Calculated properties

Within HSE06 + spin-orbit coupling, the interface of AlAs with In0.1875Al0.5625Ga0.25P on a (001) GaAs substrate is found to have an electron barrier from the first layer into the second of -0.160 eV, a hole barrier from the first layer into the second of 0.153 eV, a calculated first layer's gap of 1.971 eV and a calculated second layer's gap of 1.965 eV.
Within r²SCAN+rVV10, I4/mmm MoSi2(101) on R-3 MgPSe3(0001) is found to have a shortest distance across of 2.36 Å and an interface dipole of 0.47 eV.